DFT results

When the recoil ejection of GeH2 from the surface of Si0.5Ge0.5(100)-(2×1), with one H on each dimer atom, then modified (added HCl: 3.3 per nm²) (kick along the outward normal to the group GeH2 as a whole, which has 2 Ge-Ge bonds to the surface and whose Ge lies 3.37 Å below the highest atom, 1.22 nm² cell at 0 K) is calculated with r²SCAN (remark: Bader's method divides the host's own bonds unreliably), the net Bader charge of the kicked germanium atom prior to recoil is 0.57 e and the avg. Bader charge (bonded Ge neighbors, pre-kick) is -0.03 e.